crystal	space group	system	method	remark	result
bilayer of MoSSe (Se-Mo-S from the bottom) on MoSSe (S-Mo-Se from the bottom) midway between AbA BcB and AbA CaC stacking	-	under a normal load of 1 GPa, stacking sequence read from the bottom, uppercase = anion	rev-vdW-DF2	not checked against measurements; sensitive to the choice of valence shells	relative stacking enthalpy (AbA BcB set to zero) 21.45 meV per unit cell; spacing of the atomic planes bounding the van der Waals gap 3.200 Å
clean c(4×4)α-reconstructed GaAs(001) surface	-	reaction P2(g) → P2* (adsorption of a growth species), 1.28 nm² slab cell	rev-vdW-DF2//r2SCAN+rVV10	not checked against measurements	adsorption energy E$_{ads}$ (negative if bound) -1.04 eV
amorphous In-Ga-Zn-O (In:Ga:Zn = 1:3:6)	-	O atom (bonded to 1 Ga and 2 Zn; 3.39 Å from the defect) at interstitial H (charge -1; as H on metal; nearest metals Zn at 1.6 Å, Zn at 1.7 Å, Zn at 2.8 Å, Zn at 2.8 Å and Ga at 2.9 Å)	r2SCAN	not checked against measurements; a learned potential made the glass; usually not the lowest form at this charge; includes a lasting rearrangement of the glass; without the cell's charged background, about 0.2 eV higher per unit of positive charge; with the core hole its sign may differ	O 1s binding energy shift without final-state effects, relative to the O average in the defect-free film 0.00 eV; initial-state contribution to the O 1s binding energy shift, referenced to the same atom with no defect present 0.25 eV
otherwise clean (110)-oriented GaAs surface	-	reaction CH3* + H* → CH4(g) (recombinative desorption) at two bonded surface atoms (Al-CH3 and As-H), 1.35 nm² slab cell	r2SCAN+rVV10	this method missed its lab check on barriers; a higher saddle may lie on the way	activation energy 1.42 eV; reverse reaction barrier relative to the adsorbed product state 1.50 eV
aqueous conversion of [Sn(C6H4O2)2]²⁻ (distorted seesaw, singlet, ligand bound by 4 phenolic O) to [Sn(C6H4O2)2(H2O)]²⁻ (seesaw, singlet, ligand bound by 3 phenolic O)	-	balanced by liquid water; ligand, in any protonation state: catecholate	ωB97M-V/SMD//B3LYP-D4 with no outer waters	not checked against measurements	standard-state Gibbs free energy change (25 °C) 27.1 kJ/mol
2H-AlN	-	Hf dopant on an Al site paired with a Ti dopant on an Al site, charge -1, spin 3/2, about C1 symmetry, nucleus: Hf with 4 N at 2.02 to 2.15 Å, part of the defect, 2.75 Å from the atom with the most spin	DD-PBE0 on HSE06 geometries	hardly checked against measurements for such a metal; the ground state is unsure; the orbital term is left out, and may be large; the isotropic part lacks core polarization	isotropic hyperfine coupling constant of ¹⁷⁷Hf 53.6 MHz; ¹⁷⁷Hf anisotropic hyperfine parameter b (A∥ = a + 2b) 9.49 MHz
reaction 2 Ni(iPr-dad)2(g) + 5 Al(CH3)2Cl(g) → Ni2Al3(s) + 3/2 AlCl3(g) + 1/2 AlCl(g) + 17 C2H2(g) + 8 HCN(g) + 26 H2(g)	-	iPr-dad: 1,4-diisopropyl-1,4-diazabutadiene	RPBE//rev-vdW-DF2	this method missed its lab check, putting depositions too far uphill	electronic energy change of the reaction, ΔE 55.32 eV; Gibbs free energy of reaction at 200 °C and 1 bar partial pressure of each gas 17.58 eV; Gibbs free energy of reaction at 300 °C and 1 bar partial pressure of each gas 11.21 eV; Gibbs free energy of reaction at 400 °C and 1 bar partial pressure of each gas 4.77 eV
NH$_2$/IrO$_2$(110) adsorption system with a bare substrate	-	molecularly adsorbed at 0.83 per nm²	vdW-DF2	the thin slab distorts	closest bonding distance of adsorbate N to surface Ir 1.95 Å
S/Zn(0001) (single adatom)	-	-	RPBE	not checked against measurements	adsorption energy relative to the free atom (negative = bound) -3.592 eV
rutile SnO$_2$	-	In dopant on a Sn site paired with a Nb dopant on a Sn site, charge +1, spin 1/2, about Cs symmetry, nucleus: In with 6 O at 2.09 to 2.28 Å, part of the defect, 2.28 Å from the atom with the most spin	HSE06	-	quadrupolar coupling constant C$_Q$ of ¹¹⁵In 224 MHz; asymmetry parameter η 0.60; integrated spin magnetization in the atom's Voronoi volume -0.005 electrons; s-projected spin magnetization within the atom's PAW sphere -0.002 electrons; l = 1 component of the spin population in the atom's PAW sphere -0.004 electrons; d-projected spin magnetization within the atom's PAW sphere -0.001 electrons
bare In$_{0.5}$Ga$_{0.5}$As(110) surface	-	N atom (bonded to 3 H, and to Ga of the surface) of intact adsorbed NH3, adsorption density 0.69 nm⁻²	r2SCAN on r2SCAN+rVV10 geometries	the alloy is an ordered stand-in	Bader atomic charge q(N) in the electronic ground state -1.31 e; final-state partial charge on N from Bader analysis, including the charge of the core hole -1.37 e; gain in QTAIM electron population of the adsorbate due to the core hole (exaggerates the charge transfer) 0.33
wurtzite GaN	#186	Mn dopant on a Ga site paired with a Zn dopant on a Ga site, charge -1, spin 2, about Cs symmetry, nucleus: Ga with 4 N at 1.91 to 1.96 Å, 3.17 Å from the atom with the most spin, mean of 2 alike	HSE06	the isotropic part lacks core polarization	A$_{iso}$(⁶⁹Ga) 25.3 MHz; axial hyperfine coupling constant b of ⁶⁹Ga (with A∥ = a + 2b) 1.55 MHz
a-In-Ga-O (cation ratio In:Ga = 2:1)	-	In atom (bonded to 6 O; 3.82 Å from the defect) at an O vacancy holding two H (charge 0; as two H on metals; the missing O was bonded to 1 In and 2 Ga; nearest metals Ga at 1.9 Å, Ga at 2.0 Å, In at 2.5 Å, In at 3.1 Å and In at 3.3 Å)	LAK on r2SCAN geometries	such values missed their lab check, which had only other elements; a learned potential made the glass	¹¹⁵In C_Q -179 MHz
amorphous In-Ga-Zn-O (In:Ga:Zn = 3:1:1)	-	Zn atom (neighbours O at 1.84, 1.93, 1.94 and 2.10 Å; nearest metal Ga at 2.89 Å; 2.39 Å from the defect) at an O vacancy (charge +2; the missing O was bonded to 1 In, 1 Ga and 1 Zn; nearest metals In at 2.1 Å, Ga at 2.1 Å, Zn at 2.4 Å, In at 3.2 Å and Ga at 3.3 Å)	LAK on r2SCAN geometries	such values missed their lab check; a learned potential made the glass; the sign means little, as η is near 1	⁶⁷Zn NMR quadrupolar coupling parameter C_Q 29.6 MHz; electric field gradient asymmetry parameter 0.96
zero-bias MIM junction of FE Hf$_{0.5}$Zr$_{0.5}$O$_2$(111) (Pca2_1) with Ru(0001) on both sides	-	6 cation planes thick, ordered alloy, hcp Ru strained to fit the film, abrupt single-domain model, polarization counted from cubic fluorite, with Hf in place of all the outermost cations at its top interface, polarized away from the top interface, planes counted from the interface that the polarization points away from	r2SCAN+rVV10	not checked against measurements	out-of-plane polar off-centering of cations relative to anions in cation plane 1 0.16 Å; out-of-plane polar off-centering of cations relative to anions in cation plane 2 0.19 Å; out-of-plane polar off-centering of cations relative to anions in cation plane 3 0.18 Å; out-of-plane polar off-centering of cations relative to anions in cation plane 4 0.18 Å; out-of-plane polar off-centering of cations relative to anions in cation plane 5 0.18 Å; out-of-plane polar off-centering of cations relative to anions in cation plane 6 0.23 Å
inward hopping of N atoms at the stepped (10$\bar{1}$5) facet of Ru	-	N areal density 1.0 nm⁻², from the energetically preferred site in the top 2.15 Å to that 2.15–4.3 Å below the surface	RPBE on rescaled rev-vdW-DF2 geometries	not checked against measurements; not the effective barrier, as the route passes a lower minimum that would trap the atom	energy of the saddle point relative to the starting site, without zero-point energy 2.40 eV
Ga$_2$O$_3$ (amorphous)	-	Ga atom (bonded to 4 O at 1.80 to 1.89 Å) (the higher in coupling of 2 such), quenched sample no. 7, free of defects	LAK on r2SCAN geometries	such values missed their lab check; a learned potential made the glass; the sign means little, as η is near 1	⁷¹Ga quadrupole coupling C_Q (eQV_zz/h) 19.6 MHz
a-In-Zn-O (cation ratio In:Zn = 1:2)	-	O atom (of a hydroxyl; neighbours Zn at 2.01 Å (which has 5 O), In at 2.16 Å (6 O); H at 0.971 Å; 0.97 Å from the defect) at interstitial H (charge -1; as a hydroxyl; nearest metals Zn at 2.2 Å, In at 2.5 Å, Zn at 2.5 Å, Zn at 2.6 Å and Zn at 2.7 Å)	HSE06 ΔSCF on r2SCAN geometries	a learned potential made the glass; it may ionize in a larger cell; metals trap two of the electrons, and in HSE06 such forms are almost never as stable as charge +1; includes a lasting rearrangement of the glass; without the cell's charged background, about 0.2 eV higher per unit of positive charge	XPS chemical shift ΔE$_b$ of the O 1s level relative to its mean in the defect-free film 0.75 eV
Al-on-Zn substitutional defect near the amorphous Al$_2$O$_3$/amorphous InGaZn$_4$O$_7$ heterointerface	-	z = 1.5 Å into a-InGaZn$_4$O$_7$ (z = 0 at interface 2), bonding neighbors: 4 O	TASK	one site in one model; shallow levels aren't counted	lowest-formation-energy charge state across the whole amorphous InGaZn$_4$O$_7$ band gap 1 e
rearranged form of bare monoclinic HfO2(001), then modified (added HCl: 0.9 per nm²)	-	recoil ejection of Hf from the surface, outward normal kick, Hf site with 5 Hf-O and 1 Hf-Cl bonds to the surface, 1.97 Å down from the uppermost atom, 1.06 nm² surface cell at 0 K	r2SCAN molecular dynamics	not checked against measurements	estimated residual outward kinetic energy of HfClO$_2$ after escape, for a recoil energy of 20.54 eV 3.69 eV; estimated residual outward kinetic energy of HfO$_2$ after escape, for a recoil energy of 34.24 eV 18.26 eV
one H atom on free-standing monolayer h-BN with a Stone–Wales defect	-	binding site reached from the upper side, the two sides of the relaxed defect differing	RPBE-D3(0) on r2SCAN+rVV10 geometries	the atom heals the defect	magnetic moment from the integrated net spin density 1 Bohr magnetons
amorphous In-Ga-Zn oxide (In:Ga:Zn = 1:2:1)	-	Ga atom (bonded to 4 O; 3.78 Å from the defect) at an O vacancy holding one H (charge +1; as H on metal; the missing O was bonded to 2 In, 1 Ga and 1 Zn; nearest metals Zn at 2.0 Å, In at 2.2 Å, In at 2.3 Å, Ga at 2.5 Å and In at 3.3 Å)	r2SCAN	such values missed their lab check; a learned potential made the glass	⁷¹Ga quadrupole coupling C_Q (eQV_zz/h) 13.6 MHz; electric field gradient asymmetry parameter 0.57
gas-phase ligand exchange Ti(N(CH3)2)2Cl2 + SiH2Cl2 → Ti(N(CH3)2)Cl3 + SiH2ClN(CH3)2	-	-	PW6B95-D3(BJ)//ωB97X-D3(BJ)	not checked against measurements; a lower saddle may exist	ΔH$_{TS}$ (298 K, singlet, step 1 of 2, vs. separated reactants) 7.9 kJ/mol
unsupported ($\bar{1}$11) nanosheet comprising 6 cationic layers of m-HfO$_2$ (P21/c)	-	clean surfaces, 1 Be substituting for Hf and 1 O vacancy per 44 Å² cell, dopants in the surface cation layer	r2SCAN+rVV10	not checked against measurements	mean doping-induced bond-vector change in cation layer 1 from the dopant-side face 0.64 Å; mean doping-induced bond-vector change in cation layer 2 from the dopant-side face 0.08 Å; mean doping-induced bond-vector change in cation layer 3 from the dopant-side face 0.03 Å; mean doping-induced bond-vector change in cation layer 4 from the dopant-side face 0.01 Å; mean doping-induced bond-vector change in cation layer 5 from the dopant-side face 0.01 Å; mean doping-induced bond-vector change in cation layer 6 from the dopant-side face 0.01 Å